Calculated properties

the reaction MoO2Cl2* → MoO2Cl* + Cl* on Mo(110) precovered with 7.1 NH per nm², 1.12 nm² cell
functional: optB88-vdW//rev-vdW-DF2
remark: the same calculation in rev-vdW-DF2 missed its lab check on clean surfaces' barriers; the layer has a lower arrangement that the search missed; the layer rearranges into a higher form than its reference, and a lower one may exist; the search may have missed a lower arrangement of the layer
transition-state energy relative to the gas-phase reactant: -4.07 eV
coverage-induced shift of the transition-state energy from its clean-surface value, both relative to the gas phase: 0.40 eV

the reaction SiH4* → SiH3* + H* on Ru(0001) precovered with 11.8 Si per nm², 1.02 nm² cell
functional: r²SCAN+rVV10//rev-vdW-DF2
remark: the same calculation in rev-vdW-DF2 missed its lab check on clean surfaces' barriers; the layer has a lower arrangement that the search missed
transition-state energy relative to the gas-phase reactant: -0.10 eV

the reaction Al(CH3CH(CH2)CH3)2(Me-amd)* → Al(CH3CH(CH2)CH3)(Me-amd)* + CH3CH(CH2)CH3* on Al/Co-terminated CoAl(110), Me-amd: N,N'-dimethylacetamidinate
functional: r²SCAN+rVV10//rev-vdW-DF2
remark: the same calculation in rev-vdW-DF2 missed its lab check; the saddle has no imaginary mode on a rigid slab; the slab's lower magnetic state isn't used
transition-state energy relative to the gas-phase reactant: -2.08 eV

the reaction Al(CH3)2Cl* → Al(CH3)2* + Cl* on Al-terminated θ-CuAl2(001) precovered with 10.9 N per nm², 1.46 nm² cell
functional: rev-vdW-DF2
remark: this method missed its lab check on clean surfaces' barriers; the surface itself rearranges; may include a further rebuilding of the surface; any barrier to entering the layer is left out
transition-state energy relative to the gas-phase reactant: -1.31 eV

the reaction Rh(acac)3* → Rh(CH3C(O)CHC(CH2)O)(acac)2* + H* on Rh(111) precovered with 1.3 acac per nm², 1.57 nm² cell, acac: acetylacetonate
functional: RPBE//rev-vdW-DF2
remark: any barrier to entering the layer is left out
transition-state energy relative to the gas-phase reactant: 3.23 eV

reaction HMe-amd* → Me-amd* + H* on Al/Ni-terminated NiAl(110), HMe-amd: N,N'-dimethylacetamidine, Me-amd: N,N'-dimethylacetamidinate
functional: RPBE//rev-vdW-DF2
transition-state energy relative to the gas-phase reactant: 0.46 eV

Cl loss from MoOCl4* to give MoOCl3* and Cl* on the Si-terminated (112) facet of tetragonal-phase MoSi2 already carrying 19.4 Mo adatoms per nm², cell cross-section 1.24 nm^2
functional: RPBE//rev-vdW-DF2
remark: the saddle has no imaginary mode on a rigid slab; an earlier saddle may be higher; the top lies below the separated reactants or products
transition-state energy relative to the gas-phase reactant: -5.93 eV

CH2NH* decomposition to CH2N* + H* on the Si termination of C49-TiSi2(021) in the a < c < b cell setting
functional: optB88-vdW//rev-vdW-DF2
remark: the same calculation in rev-vdW-DF2 missed its lab check
transition-state energy relative to the gas-phase reactant: -0.97 eV

the reaction NbH3Cp2* → NbH2Cp2* + H* on Si-terminated NbSi2(10-12) precovered with 4.9 I per nm², 2.05 nm² cell
functional: r²SCAN+rVV10//rev-vdW-DF2
remark: the same calculation in rev-vdW-DF2 missed its lab check on clean surfaces' barriers; the barrier may be far too high, as the path may not begin at the reactant's lowest pose; the layer rearranges into a higher form than its reference, and a lower one may exist
transition-state energy relative to the gas-phase reactant: 0.98 eV
coverage-induced shift of the transition-state energy from its clean-surface value, both relative to the gas phase: 2.37 eV

reaction AlH2(Me-amd)* → AlH(Me-amd)* + H* on Ir(111), Me-amd: N,N'-dimethylacetamidinate
functional: RPBE//rev-vdW-DF2
transition-state energy relative to the gas-phase reactant: -3.01 eV

splitting of adsorbed SiClI3 into adsorbed SiClI2 and one iodine adatom on the silicon-terminated (210) face of TiSi (axis lengths b < c < a)
functional: rev-vdW-DF2
remark: this method missed its lab check; it probably has a faster way to split
transition-state energy relative to the gas-phase reactant: -2.21 eV

decomposition of chemisorbed or physisorbed SiH3F to surface-bound SiH2F and H on Si/Ti-terminated Ti5Si3(0001)
functional: optB88-vdW//rev-vdW-DF2
remark: the same calculation in rev-vdW-DF2 missed its lab check; the saddle has no imaginary mode on a rigid slab; the program warned about an electronic state; the barrier may be too low, as DFT didn't follow the whole path; it probably has a faster way to split; the saddle is mainly another motion than the bond's breaking
transition-state energy relative to the gas-phase reactant: -1.90 eV